Computed values

Task: estimate the revPBE+D3(BJ) result for CuPt-ordered InGaP2 (space group R3m) (+1.5% uniaxial strain along [0001]).
Answer: lowest Γ-point phonon frequency excluding acoustic modes (imaginary reported as negative) 60.15 1/cm

Q: What does GGA-PBEsol give for InScY2N4 (space group R3m, rhombohedral)?
A: The length of lattice vector a is 3.352 Å, the c is 32.23 Å, the theoretical density is 6.252 g/cm3, the nearest-neighbor distance averaged over all atoms is 2.334 Å, the shortest N–neighbor distance in the first coordination shell is 2.264 Å and the first-shell N bond distance (max.) is 2.413 Å.

Task: estimate the MACE-MPA-0 (machine-learned potential) result for ZnHgCdSe3 (space group P3m1, trigonal).
Answer: lowest Γ-point phonon frequency excluding acoustic modes (imaginary reported as negative) 24.01 1/cm

Task: estimate the GGA-PBE result for BaSrTi2O6 (BST50) (space group Pm, monoclinic).
Answer: average electron effective mass 0.64 m0

Q: What does HSE give for CdSnO3 (cadmium metastannate) (space group R32, rhombohedral) ((0001) biaxial strain, ε = -3%)?
A: The computed E_g is 2.16 eV.
When unstrained CdSnO3 (perovskite) is measured, the band gap is 3.0 eV.

Q: What does rev-vdW-DF2 give for GeSc4Te7 (space group P-3m1, trigonal) ((0001) biaxial strain, ε = -0.8%)?
A: The m_h* (harmonic average over directions) is 0.356 m0, the ΔE vs. the undeformed cell is 1.077 meV per atom and the mean in-plane normal stress in the tension-positive convention is -0.690 GPa.

Task: estimate the r²SCAN result for Gd2O3 (gadolinia) (space group P-4m2, tetragonal).
Answer: net magnetization 2.80 μB per atom

Q: What does GGA-PBEsol give for an ultrathin sheet of HfTe2I2?
A: The average electron effective mass is 0.59 m0.